compound	space group	case	functional	remark	result
α-Al2O3	R-3c	Y_Al center, net magnetization 1 μB (q = +1), 0 μB (q = 0)	HSE06 hybrid DFT	from an extrapolated curve; such values missed their lab check	reorganisation energy λ for q = +1, starting at the q = 0 equilibrium geometry 1.28 eV; Huang–Rhys factor in charge state +1, starting from the geometry of charge state 0 23
polar orthorhombic (Pca21) Hf0.5Zr0.5O2 with Sc on 6.25% of the cation sites and compensating vacancies on 1.56% of the O sites	-	(111) film with εxx = εyy = -2% in the film plane, one Hf15Zr15Sc2O63 SQS supercell, homogeneous reversal via space group Pbcm, O atoms traversing the cation planes	DFT (PBEsol)	not checked against measurements	relative energy of the reversed state (initial state = 0, dopants not redistributed) 8.6 meV per formula unit; spontaneous polarisation along c, taken as half the switched charge 65.6 μC/cm2
the reaction Ir(MeCp)(cod)* → Ir(cod)* + (MeCp)* on Ir(111) precovered with 0.6 (MeCp) per nm²	-	1.61 nm² cell, cod: 1,5-cyclooctadiene	harmonic transition-state theory on RPBE//rev-vdW-DF2	the saddle is mainly another motion than the bond's breaking; may be too fast, as any rise to the separated fragments isn't counted; the reactant is unbound in this method, so this means little	log10 of the forward rate coefficient in s⁻¹ at 200 °C -4.2; log10 of the forward rate coefficient in s⁻¹ at 300 °C -1.2; log10 of the forward rate coefficient in s⁻¹ at 400 °C 1.0
decomposition of adsorbed SiI2OC(CH3)(CHC(CH3)(O)) to adsorbed SiIOC(CH3)(CHC(CH3)(O)) and an adsorbed iodine atom on the silicon-terminated (011) surface of PtSi (indexed with b < a < c)	-	-	harmonic transition-state theory on rev-vdW-DF2	this method missed its lab check on barriers	log10 of the forward rate coefficient in s⁻¹ at 200 °C 11.0; log10 of the forward rate coefficient in s⁻¹ at 300 °C 11.3; log10 of the forward rate coefficient in s⁻¹ at 400 °C 11.5; log10 of the reverse reaction rate per site in s⁻¹ at unit coverages and 300 °C 8.0
gas-phase reaction Pd(tfac)2 → Pd(tfac) + tfac	-	tfac: trifluoroacetylacetonato	a collision-limit estimate on r2SCAN-D4//PBE0-D3(BJ)	not checked against measurements	log₁₀ of the upper-bound high-pressure-limit rate coefficient in s⁻¹ at 200 °C -18.8; log₁₀ of the upper-bound high-pressure-limit rate coefficient in s⁻¹ at 300 °C -11.6; log₁₀ of the upper-bound high-pressure-limit rate coefficient in s⁻¹ at 400 °C -6.6
Pd2BaP4	I4/mmm	structure optimized with r2SCAN	LAK	-	ρλ along the a axis at constant λ 31.1 ×10⁻¹⁶ Ω m²; product of bulk resistivity and electron mean free path for current along c, with constant mean free path 40.1 ×10⁻¹⁶ Ω m²; resistivity-mean free path product ρλ in the constant-λ approximation (from the orientationally averaged conductivity) 33.6 ×10⁻¹⁶ Ω m²
CpMo(CO)2(allyl)/H2 thermal ALD process for Mo on Mo(321)	-	doses: 10 Pa for 2 s then 100 Pa for 10 s, with 5 s purges	a mean-field microkinetic model on optB88-vdW//rev-vdW-DF2 (worse than guessing on published processes)	this model missed its lab check; every site acts as a step edge in the model; the precursor already loosens a ligand as it lands; the model has no sink for the precursor's carbon, so any that stays limits growth; saturation is unsure, as dense layers rebuild the surface; no growth of Mo, with solid C favoured; that may be false, as this functional puts deposition too far uphill; not yet steady	net per-cycle Mo growth at 100 °C 0.090 atoms/nm²
the reaction AlH(CH3)F* → AlHF* + CH3* on Al-terminated RuAl(100)	-	-	harmonic transition-state theory on RPBE//rev-vdW-DF2	-	log10 of the forward rate coefficient in s⁻¹ at 200 °C -1.6; log10 of the forward rate coefficient in s⁻¹ at 300 °C 0.9; log10 of the forward rate coefficient in s⁻¹ at 400 °C 2.7; log10 of the reverse reaction rate per site in s⁻¹ at unit coverages and 300 °C 5.4; log10 of the reaction probability per gas-surface collision at 300 °C -2.4
gaseous Se(OH)2	-	name: dihydroxoselenium	PBE0-D3(BJ)//ωB97X-D3(BJ)	not checked against measurements	first vertical ionization energy 9.10 eV; adiabatic ionisation potential (AIP) 8.67 eV; adiabatic electron affinity Eea 0.72 eV; vertical photodetachment energy of the anion 2.60 eV
amorphous In-Ga-O with In:Ga = 1:1	-	O atom (neighbours Ga at 1.83 Å (which has 4 O), In at 2.05 Å (5 O), In at 2.19 Å (6 O); 2.9 Å from the defect) at an O vacancy (charge 0; the missing O was bonded to 3 In; nearest metals In at 1.7 Å, In at 1.9 Å, In at 2.6 Å, Ga at 3.4 Å and Ga at 3.5 Å)	r2SCAN ΔSCF	not checked against measurements; a learned potential made the glass	O 1s binding energy relative to the average for oxygen in the defect-free film -0.21 eV
gas-phase dissociative ionization e⁻ + TeH(vinyl) → Te(vinyl) + H⁺ + 2 e⁻	-	-	ωB97M-V//ωB97X-D3(BJ)	not checked against measurements	thermodynamic threshold energy at 0 K 16.08 eV
substitutional K on the Li site at the 180° (11-20) domain wall of LiNbO3 (R3c)	-	wall of Y type, charge 0, defect at (0.25, 0.25, 0.25) in the non-polar parent phase's rhombohedral cell, coverage of one defect per 82 Å² of wall	r2SCAN+rVV10	not checked against measurements	energy barrier for the domain wall to step through the defect in the easier direction 0.077 eV; energy barrier for the domain wall to step through the defect in the harder direction 0.161 eV; maximum cumulative energy rise as the domain wall passes the defect, easier direction 0.340 eV; overall DW propagation barrier across the defect site (harder direction) 0.340 eV; DW migration barrier, defect-free, same wall area 0.212 eV
aqueous reaction of H3PO4 with Si(NHSiH3)(NH2)2–NH2 (a molecular model of silicon nitride) to cleave the Si–N linkage	-	3 additional explicit water molecules, 1 M etchant, associative mechanism	ωB97M-V/SMD//B3LYP-D4	this method missed its lab check	Gibbs free energy of the reactant complex relative to the separated reactants at 25 °C -12.3 kJ mol⁻¹; ΔG_TS1 relative to the sum of the isolated reactants (Si–O bond making, T = 25 °C) 7.3 kJ mol⁻¹; relative free energy ΔG of the adduct IM1 at 25 °C (separated reactants taken as zero) -13.9 kJ mol⁻¹; relative Gibbs energy of the adduct INT2 (25 °C, separated reactants as zero) -62.4 kJ mol⁻¹; ΔG(separated reactants → H-transfer TS3) at 25 °C -47.8 kJ mol⁻¹; Gibbs free energy change for forming the third intermediate (adduct) from the isolated reactants at 25 °C -50.8 kJ mol⁻¹
hydrolytic scission of the Si–Si bond of the silicon model cluster Si(SiH3)F2-SiH3 in water with F⁻ assistance	-	3 additional explicit water molecules, 1 M etchant, associative mechanism	ωB97M-V/SMD//B3LYP-D4	this method missed its lab check	ΔE_elec of the product complex vs. separated reactants -147.5 kJ mol⁻¹
two-monolayer pseudomorphic Pd film on Ru(0001)	-	-	DFT (PBEsol)	the added element's arrangement is assumed	WF 5.39 eV
Re(0001) with 3.8 F per nm² on its terrace	-	etch step *ReF2 + *F → ReF3(g) (the Re is an adatom, and takes F from the terrace), 1.05 nm² cell	RPBE//r2SCAN+rVV10	not checked against measurements; a structure isn't fully relaxed	Ea,rev (from the adsorbed products) 0.42 eV